{"compound": "YLaO3", "space_group": "No. 164", "method": "HSE06@PBE", "calculated band-gap energy [eV]": 5.73}